Simulation summary

PBEsol+D3(BJ) gives the (110) surface of zinc-blende CdSe (space group F-43m) (17.2 Å film) (remark: doubtful: it includes the strain energy of another functional's geometry) a γ_surf of 0.56 J/m2.
PBEsol gives zincblende gallium mononitride (110) (space group F-43m, #216) (9.5 Å film) a γ_surf of 1.95 J/m2.
revPBE gives α-hafnium metal (10-10) (5.5 Å film) (remark: doubtful: it includes the strain energy of another functional's geometry) a γ_surf of 1.83 J/m2.
r2SCAN gives the (100) surface of HfO2 (hafnium(IV) oxide) (space group P4_2/nmc, #137) (7.1 Å film) (remark: doubtful: it includes the strain energy of another functional's geometry) a γ_surf of 1.29 J/m2.
r2SCAN predicts that Cu3 Ga1 (0001) (space group P6_3/mmc, #194) (8.5 Å film) (remark: doubtful: it includes the strain energy of another functional's geometry) has a γ_surf of 1.34 J/m2.
PBEsol gives fcc cobalt metal (110) (3.7 Å film) a γ_surf of 2.90 J/m2. In experiments on Co (Fm-3m), the mean surface energy is 1.95 J/m² (solid at melting point).
PW91 predicts that hexagonal trilithium antimonide (0001) (space group P6_3/mmc, #194) (16.7 Å film) (remark: doubtful: it includes the strain energy of another functional's geometry) has a γ_surf of 0.36 J/m2.
r2SCAN gives the (010) surface of Ti2HfCN2 (space group Imm2) (6.5 Å film) a γ_surf of 1.62 J/m2.
SevenNet-0 (machine-learned potential) gives the (001) surface of sellaite (magnesium difluoride) (9.3 Å film) a γ_surf of 0.96 J/m2.
PBE gives L1₀-ordered AuAg (101) (14.4 Å film) a γ_surf of 0.74 J/m2.
PBE predicts that the (100) surface of ZrSiTe (space group P4/nmm) (5.5 Å film) (remark: doubtful: it includes the strain energy of another functional's geometry) has a γ_surf of 1.45 J/m2.
r2SCAN gives the (010) surface of Zn2SiO4 (space group Pbam) (9.4 Å film) a γ_surf of 1.11 J/m2.
r2SCAN predicts that the (001) surface of Pb3SSe2 (space group Immm) (6.4 Å film) has a γ_surf of 0.58 J/m2.
PBE gives the (100) surface of HfSiO4 (hafnium(IV) silicate) (space group I-4m2, #119) (5.6 Å film) a γ_surf of 0.69 J/m2.
PW91 gives the (111) surface of fluorite-type PtAl2 (space group Fm-3m) (6.8 Å film) (remark: doubtful: it includes the strain energy of another functional's geometry) a γ_surf of 1.18 J/m2.
PBE predicts that Mo1 N2 Zr1 (11-20) (space group P-6m2, #187) (6.0 Å film) has a γ_surf of 1.58 J/m2.